Simulation summary

PET-OMat-S (machine-learned potential) predicts that Rb2CaSe2O8 (#166) (-2.25% biaxial strain in the (0001) plane) has an elastic strain energy of 4.386 meV per atom and a mean in-plane stress σ∥ (positive = tensile) of -1.993 GPa.

PET-OMat-S (machine-learned potential) gives Cr2TiTe2Se2 (#8) (-0.5% uniaxial strain along [100]) an elastic strain energy of 0.117 meV per atom and a uniaxial stress (tension positive) of -0.340 GPa.

PET-OMAD-S+D3(BJ) (machine-learned potential) gives Nb3TeI7 (#156) (-0.8% uniaxial strain along [11-20]) an elastic strain energy of 0.524 meV per atom and a uniaxial stress (tension positive) of -0.733 GPa.

MACE-MPA-0 (machine-learned potential) predicts that FePtPdNi (#25) (-1.2% biaxial strain in the (100) plane) has an elastic strain energy of 3.340 meV per atom and a mean in-plane stress σ∥ (positive = tensile) of -3.337 GPa.

DFT (PBEsol) gives Sr2Nb2O7 (#36) (-4.5% biaxial strain in the (001) plane, other dimensions held) an elastic strain energy of 51.37 meV per atom and a mean in-plane stress σ∥ (positive = tensile) of -14.19 GPa.

DFT (PBEsol) gives palmierite-type Sr3V2O8 (+2% biaxial strain in the (10-10) plane, other dimensions held) an elastic strain energy of 6.993 meV per atom and a mean in-plane stress σ∥ (positive = tensile) of 4.127 GPa.

DFT (PBEsol) gives InSb (Pmna) (+3% uniaxial strain along [001], other dimensions held) (remark: doubtful) an elastic strain energy of 8.330 meV per atom.

SevenNet-0 (machine-learned potential) gives BaCo6As2 (#123) (+2.4% biaxial strain in the (001) plane, other dimensions held) an elastic strain energy of 12.43 meV per atom and a mean in-plane stress σ∥ (positive = tensile) of 4.915 GPa.